Calculated properties

DFT-LDA run on nickel monosilicide, thin film exposing the (100) face, thickness of about 10 Å, with substitution of the outermost Si by Al finished: work function φ = 4.09 eV
DFT-LDA run on TiIrSi₂ [P2₁/m], (0 0 1) face, film thickness 12.0 Å finished: work function φ = 4.97 eV
GGA-PBEsol run on hcp aluminum, (101̄0) face, film thickness 12.3 Å finished: work function φ = 4.10 eV [experiment: Al (Fm-3m): work function 4.24 eV (298 K, contact potential difference)]
PBE+D4 run on LaCu2In [Fm-3m], (110) surface, 4.8 Å film finished: work function φ = 2.75 eV